DFT results

RbYZnTe3 (Cmcm), (010) slab; r2SCAN meta-GGA; surface energy 0.21 J/m2
InAl3As4 (P-43m), (210) slab; r2SCAN+rVV10; surface energy 1.08 J/m2
AgSi15B8P8 (C2), (22-3) slab; r2SCAN meta-GGA; surface energy 1.49 J/m2
tetragonal gamma-LiAlO2, (103) slab; r2SCAN meta-GGA; surface energy 1.60 J/m2
NdCu3S3 (P-31m), (21-31) surface; r2SCAN meta-GGA; surface energy 0.54 J/m2
Zr5N2 (C2/c), (310) slab; r2SCAN meta-GGA; surface energy 2.02 J/m2
LiNi2O4 (Imma), (110) slab; r2SCAN meta-GGA; surface energy 1.06 J/m2
Pb8HfZr4Ti3O24 (I4mm), (101) slab; r2SCAN meta-GGA (remark: perhaps lowered by a distortion); surface energy 0.99 J/m2